DFT results

- clean Si(100)-p(2×2) (buckled dimers) + 6.8 HBr/nm², recoil ejection of SiBr3(SiH) from the surface, center-of-mass impulse on SiBr₃(SiH) along the outward normal, with its Si atom 3.10 Å below the highest atom and 2 Si-Si bonds to the substrate, cell area 1.18 nm², T = 0 K: r2SCAN meta-GGA mean silicon-silicon bond length to the surface before the kick 2.37 Å, Si-Si bond length within the group (before the kick) 2.37 Å, mean Si-Br bond length within the group before the kick 2.22 Å, Si-H bond distance internal to the group, pre-kick 1.47 Å, total Bader charge of the group before recoil -0.15 e